First-principles data

1. bare Co(0001), ordered monolayer of the amine C12H27N (R-NH2 → RNH2*, R = dodecyl), 4.76 molecules per nm², 1 per cell: optB88-vdW on rev-vdW-DF2 geometries (remark: not checked against measurements; uncertain by about 0.2 μB) change in the ferromagnetic slab's spin moment on coating -0.3 μB per molecule